DFT results

Crystal	Symmetry	System	Method	Remark	Result
chlorine transfer to the surface (SiH3Cl* → SiH3* + Cl*) on Si-terminated TaSi2(10-12) with an initial Si adatom density of 11.8 nm⁻²	-	simulation cell of 1.53 nm² in the surface plane	r2SCAN+rVV10//rev-vdW-DF2	the same calculation in rev-vdW-DF2 missed its lab check on clean surfaces' barriers; it binds differently on the clean surface	transition-state energy relative to that on the clean surface, both referenced to the gas phase 0.76 eV
perovskite-type BaZrO3 in which silicon replaces 1 of the zirconium atoms in 8 formula units	-	zero stress, P1, pseudocubic a ≤ b ≤ c	GGA-PBEsol	not checked against measurements; its symmetry isn't settled	unit-cell edge length a 4.128 Å; unit-cell edge length b 4.135 Å; unit-cell edge length c 4.136 Å; V_f.u. 70.59 Å³; average cation–anion–cation bond angle between linked octahedra 173.0 degrees
a vacancy of O at the 180° domain wall on (010) in polar orthorhombic (Pca21) HfO2	-	with the tetragonal pattern kept and the polar layers in register, charge +1, defect at (0.25, 0.25, 0.25) of the non-polar parent's cell, 4-fold O site, one defect per 53 Å² of wall, wall moving with oxygen staying in its cation tetrahedron	LDA on r2SCAN+rVV10 geometries	not checked against measurements; uncorrected for its images' field, which can attract the wall	overall barrier to wall passage through the defect, lower-barrier direction 0.659 eV; overall DW propagation barrier across the defect site (harder direction) 0.659 eV
HfO2 on Ge(001)	-	Hf atom (bonded to 7 O at 1.97 to 2.82 Å and 1 Cl at 3.03 Å; bonded to the added Cl; 2.0 Å into the amorphous HfO2 from the interface) at a Ge dangling bond (backed by three Ge) with added Cl (charge 0; 0.2 Å into the amorphous HfO2 from the interface) in a stack	HSE	one small model of the interface; includes a wider rearrangement of the stack	net charge on Hf from ground-state IAO population analysis 1.53 e
Si(110), with one H on each top Si atom	-	etch step F2(g) → F (on the site's neighbour Si) + F (on the site's own Si), with the surface's Si-Si (the named bond) parted (the first reaction of F2 near the Si-Si chain bond of (*Si)(*SiH)2SiH), 1.25 nm² cell	RPBE//r2SCAN+rVV10	not checked against measurements	reaction energy ΔE_r (product relative to isolated reactants) -5.83 eV
hexagonal titanium aluminum nitride Ti2AlN	P63/mmc	interstitial Ag (Ag_i) diffusion	optB86b-vdW on r2SCAN geometries	not checked against measurements	barrier to migration parallel to the (001) plane 0.17 eV; upper bound on the 3D migration barrier 9.58 eV; transition-state solution energy of Ag, highest saddle, vs. elemental bulk Ag 2.57 eV
InAlP2	P-4m2	Sb on In's site, in the growth that favours it most, with chemical potentials relative to the elements of 0 eV for Sb and -0.76 eV for In	r2SCAN with HSE06 band edges	not checked against measurements	formation energy E_f of the defect with charge +2 for a Fermi level at the top of the valence band -0.43 eV; formation energy E_f of the defect with charge +1 for a Fermi level at the top of the valence band 0.47 eV; formation energy E_f of the defect with charge 0 for a Fermi level at the top of the valence band 1.81 eV; formation energy E_f of the defect with charge -1 for a Fermi level at the top of the valence band 3.96 eV; formation energy E_f of the defect with charge -2 for a Fermi level at the top of the valence band 6.31 eV; defect formation energy at mid-gap 1.61 eV
amorphous InGaZnO4 with 6.9 OH per nm²	-	surface O atom (bonded to H and In, and to Pt of the adsorbate; level with the adsorbate-free surface's top heavy atom) beside intact adsorbed Pt(MeCp)Me3, coverage 0.86 per nm²	r2SCAN ΔSCF on r2SCAN+rVV10 geometries	its lab check passed, but had no case like this; one small patch, and a learned potential made the glass; the surface is metastable, as it has a lower form; partly dissociated, with a bond stretched by over 18%; a bond of the surface opens	O 1s core ionization energy (relative to the vacuum level of the surface with no adsorbate, calibrated using one experimental peak) 535.87 eV; E_B(O 1s) − E_B(substrate O 1s) 1.32 eV; O 1s CLS in the initial-state approximation, relative to the substrate peak 0.60 eV; final-state (screening) contribution to the O 1s binding energy shift from the substrate line 0.72 eV
α-quartz silicon(IV) oxide	P3221	Zr–vacancy complex (ZrSi–VO), total magnetic moment 1 μB for q = +1 and 0 μB for q = 0	DD-r2SCAN	one charge is never the lowest (negative U)	ε(0/1+) − E_v 4.45 eV; E_c − ε(0/1+) 6.13 eV
Si–O scission of SiF-O by HF in water, at a corner of a Si6O9 prism on the edge connecting its two triangles, the other corners carrying H, as a cluster model for SiO2	-	with 3 extra explicit water molecules and 1 M etchant, via an associative route other than the lowest route identified	LC-ωPBE-D3(BJ)/SMD//B3LYP-D4	this method missed its lab check	Gibbs energy of activation at 25 °C taken as the largest increase from the reactants or any preceding minimum 60.0 kJ mol⁻¹
near-interface oxygen vacancy at SiO2/4H-SiC(1-100)	-	site in the amorphous SiO2 film, 2.0 Å off interface 1, CN = 2 (Si)	HSE	one site in one model	total spin magnetization in charge state 0 0.00 μ_B; nearest Si–Si spacing across the vacancy for q = 0 2.48 Å
non-crystalline Ga-Zn oxide of metal composition Ga:Zn = 1:5	-	O atom (neighbours Ga at 1.85 Å (which has 4 O), Zn at 1.93 Å (4 O), Zn at 1.93 Å (4 O)), defect-free, melt-quenched sample 4, broadened by 1 eV, energy scale aligned to the experimental peak of ZnO	LAK with a full core hole on r2SCAN geometries	such values missed their lab check; a learned potential made the glass	oxygen K-edge photoabsorption onset (defined by σ reaching 0.25 Mb) 532.00 eV; O K-edge XAS centroid (528–548 eV) 538.51 eV; O K-edge NEXAFS peak position (1st of 2) 534.9 eV; position of the 2nd of 2 oxygen K-edge absorption peaks 537.6 eV
the reaction HCl* → Cl* + H* on Si-terminated CoSi2(111) precovered with 5.4 N per nm²	-	1.12 nm² cell	harmonic transition-state theory on optB88-vdW//rev-vdW-DF2	the same calculation in rev-vdW-DF2 missed its lab check on clean surfaces' barriers; the surface itself rearranges; the layer rearranges into a lower form than its reference; counts from the reactant's rearranged layer; may include a further rebuilding of the surface; the layer is metastable	log10 of the reverse reaction rate per site in s⁻¹ at unit coverages and 300 °C 3.2
exchange reaction TiI4(g) + GeH4(g) → TiHI3(g) + GeH3I(g)	-	-	ωB97M-V//ωB97X-D3(BJ)	not checked against measurements	activation enthalpy ΔH‡ at 298 K for the singlet pathway from isolated reactants 125.8 kJ mol⁻¹
Ca on Ga's site with added H near the interface of Si3N4 on the polar faces of GaN	-	3.0 Å into the GaN from interface 1, the Ga face, (0001), of GaN against Si3N4	r²SCAN	one site in one model; its depth differs with its charge; not checked against measurements	energy change upon passivation, with atoms supplied by or released as H2 molecules and the Fermi energy at the center of the GaN bandgap (negative when exothermic) -1.25 eV
rhombohedral diantimony tritelluride	R-3m	tetradymite structure, uniaxial tension along [2-1-10], other stresses relaxed	optB88-vdW	the same calculation in r2SCAN+rVV10 missed its lab check; in r2SCAN+rVV10 an instability sets in before the peak	ideal tensile strength σ_ideal at the first Cauchy stress maximum 6.08 GPa